Computed values

TASK on r2SCAN+rVV10 geometries gives a shorted capacitor of tetragonal (P4mm) BaTiO3 (001) between Pt(001) electrodes (17 cation planes thick, ending in BaO, fcc Pt strained to fit the film, abrupt single-domain model, with Ca in place of all the outermost cations at its top interface, polarized away from the top interface, reached by spontaneous reversal from the opposite polarity) (remark: not checked against measurements) an out-of-plane electric field in the film (negative if it opposes the polarization) of 0.8 MV/cm. r2SCAN meta-GGA predicts that a hydroxyl's O at interstitial H (charge +1) in amorphous In-Ga-Zn-O (In:Ga:Zn = 1:1:2) (remark: such values missed their lab check; a learned potential made the glass; some sites include a lasting rearrangement of the glass) has a size of the quadrupole coupling C_Q of ¹⁷O (mean over the 3 sites where it's bonded to 1 In and 1 Ga) of 6.37 MHz, a size of the quadrupole coupling C_Q of ¹⁷O (mean over the 3 sites where it's bonded to 1 In, 1 Ga and 1 Zn) of 5.32 MHz, a size of the quadrupole coupling C_Q of ¹⁷O (mean over the 9 sites where it's bonded to 1 In and 2 Zn) of 4.93 MHz and a size of the quadrupole coupling C_Q of ¹⁷O (mean over the 3 sites where it's bonded to 3 Zn) of 5.74 MHz. r2SCAN+rVV10//rev-vdW-DF2 gives Co(CH<sub>2</sub>CHCH<sub>2</sub>)(CO)<sub>3</sub>* → Co(CO)<sub>3</sub>* + CH<sub>2</sub>CHCH<sub>2</sub>* on I-precovered (5.1 nm⁻²) Co/Si-terminated CoSi(100) (1.56 nm² surface supercell) (remark: the same calculation in rev-vdW-DF2 missed its lab check on clean surfaces' barriers; the slab's lower magnetic state isn't used; it binds differently on the clean surface) an energy of the transition state less that on the clean surface, both relative to the gas of 1.39 eV. HSE06 hybrid DFT predicts that the Ru<sub>i</sub> defect in 4H-carborundum (μ<sub>tot</sub>(q = +1) = 1 μB, μ<sub>tot</sub>(q = 0) = 0 μB, q = 0 in a metastable atomic configuration) (remark: one charge is never the lowest (negative U); a lower electronic state was found; such values missed their lab check) has a relaxation energy (charge +1, from the geometry of charge 0) of 0.81 eV, a Huang Rhys factor (charge +1, from the geometry of charge 0) of 31, an effective phonon energy (charge +1, along the +1/0 configuration coordinate) of 24 meV, a relaxation energy (charge 0, from the geometry of charge +1) of 0.55 eV, a Huang Rhys factor (charge 0, from the geometry of charge +1) of 19 and an effective phonon energy (charge 0, along the +1/0 configuration coordinate) of 25 meV. DFT (PBEsol) predicts that lattice diffusion of Pd in Ru (remark: the same calculation in r2SCAN missed its lab check) has an activation energy including any defect formation of 5.29 eV. B3LYP-D4/C-PCM gives intermediate 3 for the H<sub>3</sub>PO<sub>4</sub>-mediated scission of the Ti–O bond in Ti(OH)F<sub>2</sub>–OTi(OH)<sub>3</sub> (model cluster for TiO<sub>2</sub>) in water (3 further explicit waters, etchant at 1 mol/L, a path on which the metal first binds the new group; at this point: with the bond whole and a new group other than water on the metal) a Ti-O distance (bond to the leaving group) of 2.064 Å. RPBE//rev-vdW-DF2 predicts that the dissociation of adsorbed CH<sub>3</sub>C(CH<sub>2</sub>)NCHCHNC(CH<sub>3</sub>)CH<sub>3</sub> into adsorbed CH<sub>3</sub>C(CH<sub>3</sub>)NCHCHN and CH<sub>3</sub>CCH<sub>2</sub> on the Al-terminated NiAl(100) surface (remark: not checked against measurements) has a reaction energy (each species adsorbed separately) of -0.25 eV. RPBE predicts that the asymmetric 48.9° grain boundary (1 -4 0)/(-10 -2 7) (Σ51) in fluorite PtAl2 (remark: not checked against measurements) has a grain boundary energy of 0.86 J/m². r2SCAN-D4//ωB97X-D3(BJ) gives the gas-phase oxidative addition Rh(C2H4)2(acac) + CH3OH → RhH(C2H4)2(CH3O)(acac) (acac: acetylacetonate) (remark: the same calculation in ωB97M-V missed its lab check on activation energies) an activation enthalpy at 298 K (from separated reactants, singlet path) of 122.9 kJ/mol. r2SCAN meta-GGA gives N diffusion along the coincidence-site-lattice interface between Cu(111) and Ti(0001) (4:3 coincidence cell, rotation angle 30°, Ti strained by -0.6% and -0.6%) (remark: this method missed its lab check; an idealized interface; metastable, as the host can rebuild around the defect; the defect probably lies lower away from the interface) an activation energy including any defect formation (along [-101]) of 0.20 eV, an activation energy including any defect formation (along [1-21]) of 0.20 eV, an activation energy in the easiest direction minus the bulk's of -0.88 eV and an activation energy in the easiest direction minus the bulk's, plus the segregation energy of -4.64 eV. r2SCAN+rVV10 predicts that ruthenocene on clean Cu(100) (adsorbed without dissociation, 0.99/nm²) (remark: partly dissociated, with a bond stretched by over 18%) has a shortest bond from adsorbate Ru to surface Cu of 2.56 Å, a shortest bond from adsorbate C to surface Cu of 2.08 Å, a largest change in Ru-C bond length on adsorption of 2.608 Å, a largest change in C-H bond length on adsorption of 0.052 Å and a largest change in C-C bond length on adsorption of 0.019 Å. LAK on r2SCAN geometries predicts that bulk BP (F-43m) in which C substitutes for 3.12% of the P (N_C = 1.3×10²¹ cm⁻³) (periodic dopants in charge state q = 0, undoped lattice parameters from r2SCAN, w/o SOC) (remark: not checked against measurements) has a Fermi level below the valence band edge (undoped host with as many holes in rigid bands) of 0.360 eV and a density of states at the Fermi level (undoped host with as many holes in rigid bands) of 5.9e+21 per eV per cm³. r2SCAN on r2SCAN+rVV10 geometries gives a surface F atom (bonded to Al; level with the adsorbate-free surface's top heavy atom; one of 3 alike) beside intact adsorbed MeOH on AlN(0001) with 3/4 ML of F (1 ML = one per top-layer Al atom) (surface coverage 1.00 nm⁻²) (remark: the slab has an unscreened polarization field; a bond of the surface opens) a Bader charge of F (ground state) of -0.86 e, a Bader charge of F (with the core hole, counting its charge) of -0.01 e and a range of the initial-state F 1s shifts over the like atoms (highest less lowest) of 0.18 eV. r2SCAN with a full core hole predicts that an O atom (neighbours Ga at 1.79 Å (which has 4 O), Ga at 1.82 Å (4 O); 3.7 Å from the defect) at an O vacancy (charge +2; the missing O was bonded to 4 Ga; nearest metals Ga at 2.2 Å, Ga at 2.2 Å, Ga at 2.5 Å, Ga at 2.7 Å and Ga at 3.5 Å) in amorphous In-Ga oxide (In:Ga = 1:5) (remark: such values missed their lab check; a learned potential made the glass) has a shift of the onset of the O K-edge absorption (relative to the same atom without the defect) of -1.29 eV and a shift of the centroid of the O K-edge absorption (relative to the same atom without the defect) of -0.64 eV. PBEsol ΔSCF on r2SCAN+rVV10 geometries gives a C atom (bonded to 2 O and C, and to W of the surface) of intact adsorbed CF3COOH on bare W(110) (coverage 0.88 per nm²) (remark: not checked against measurements) a core-level C 1s binding-energy shift (relative to C bonded to 2 O and C in gaseous CF3COOH, after adding the adsorbate-free surface's work function) of -4.38 eV. PBEsol ΔSCF on r2SCAN+rVV10 geometries gives an In atom (in C2H7InNO; bonded to O and N, and to 2 O of the surface) of the adsorbed product of the step O-In(NMe2)2* + H2O → O-In(NMe2)(OH)* + HNMe2 (earlier: In(NMe2)3 monomer binds at O-H and loses NMe2 as HNMe2) on hydroxylated wz-ZnO(0001) (5.6 μ-OH nm⁻²) (surface coverage 0.92 nm⁻²) (remark: its lab check passed, but had no case like this; the slab has an unscreened polarization field; the slab's own field lowers the top's lines by roughly 0.2 eV against the substrate's; its calibration, in a metal, may not carry over; the product may have lower forms) a core-level In 3d5/2 binding energy (from the vacuum level of the adsorbate-free surface, calibrated to one measured line) of 447.41 eV. r2SCAN+rVV10 gives the reaction Cl* → Cl(g) (desorption of a radical) at a surface In atom on otherwise bare InP(110) (an adjacent P free of adsorbates, cell area 1.47 nm²) (remark: not checked against measurements) a desorption energy of 2.53 eV. r2SCAN with a full core hole predicts that an O atom (neighbours Ga at 1.81 Å (which has 4 O), Ga at 1.95 Å (5 O), Zn at 2.08 Å (5 O)) in amorphous In-Ga-Zn oxide (In:Ga:Zn = 2:2:1) (defect-free, quenched sample 6, 1 eV broadening, energy scale calibrated to ZnO's measured peak) (remark: such values missed their lab check; a learned potential made the glass) has an onset of the O K-edge absorption (where the cross-section reaches 0.25 Mb) of 532.26 eV, a centroid of the O K-edge absorption (over 528 to 548 eV) of 538.58 eV, a peak energy of the O K-edge absorption (1st of 2 peaks) of 534.5 eV and a peak energy of the O K-edge absorption (2nd of 2 peaks) of 542.4 eV. optB88-vdW//rev-vdW-DF2 gives SiH<sub>4</sub>* → SiH<sub>3</sub>* + H* on Ni-precovered, Si-terminated NiSi<sub>2</sub>(111) (13.0 Ni/nm²) (1.15 nm² surface supercell) (remark: not checked against measurements) a reaction energy (each species adsorbed separately) of -0.29 eV. ωB97M-V/SMD//B3LYP-D4 predicts that the first transition state in the aqueous cleavage of the In-O bond of In(OH)2(H2O)-OIn(OH)2(H2O) (a cluster model of In2O3) by two HF (3 further explicit waters, etchant at 1 mol/L, its parts already together, a path on which the metal first binds the new group; at this point: In-F forms) has a In-O Wiberg bond order (bond to the leaving group) of 0.39, an intrinsic atomic orbital charge on the central In of 1.60 e, an intrinsic atomic orbital charge on the leaving O of -0.90 e and a In-F Wiberg bond order (forming bond) of 0.09. PBEsol on HSE06 geometries gives Ag on Si's site in zinc-blende SiGe in F-43m (an ordered alloy, charge 0, spin 1/2, about Cs symmetry, nucleus: Ge with 3 Si at 2.38 to 2.40 Å and 1 Ag at 2.54 Å, with the most spin, mean of 2 alike) (remark: not the lowest state that a search found; not HSE06's ground state; may be spin-contaminated; sensitive to the k-mesh; rough, as it's sensitive to the k-mesh; the isotropic part lacks core polarization) an isotropic ⁷³Ge hyperfine coupling a of -28.5 MHz and an axial ⁷³Ge hyperfine coupling b (A∥ = a + 2b) of -8.48 MHz. r2SCAN meta-GGA gives AlSb (F-43m) with Sn on 3.12% of the Al sites (5.4×10²⁰ cm⁻³) (periodic array of neutral dopants, at the undoped r2SCAN+rVV10 lattice, no spin-orbit coupling) (remark: not checked against measurements; its carriers are neither clearly free nor bound) a shift of the valence band edge on doping (aligned at the host's cores) of -0.021 eV, a spectral weight kept by the valence band edge of 99 % and a share of the valence band edge on Sn of 0.9 %. CCSD(T)//ωB97X-D3(BJ) predicts that the gas-phase dissociative electron attachment e⁻ + AlCl2(StBu) → AlCl(StBu)⁻ + Cl (remark: not checked against measurements) has a thermochemical threshold energy at 0 K of 2.91 eV. one-shot HSE06 on r2SCAN+rVV10 orbitals and geometries predicts that a free-standing (001) film of 6 cation layers cut from polar orthorhombic (Pca21) Hf0.5Zr0.5O2 (polar axis c, Hf and Zr in alternate planes, with 2 H2O taken up on each face per 26 Å² cell, faces named by its polarization as cut) (remark: not checked against measurements; the film left that phase as it relaxed, and what it became depends on the search) has an excess energy per surface area (mean of both faces, relative to the crystal and free H2O at 0 K) of -0.152 J/m² and an energy relative to the bulk monoclinic (P21/c) phase and free H2O at 0 K of 24.8 meV per cation.